DFT results

HSE06 (partly with r²SCAN force constants) + Boltzmann transport (3- and 4-phonon and isotope scattering) run on ZnInGaO4 (R3m), ordered model, 300 K, relaxation-time approximation (remark: the real, disordered material conducts heat much less well) finished: MFP at the 50% point of the phonon thermal conductivity accumulation function = 150 nm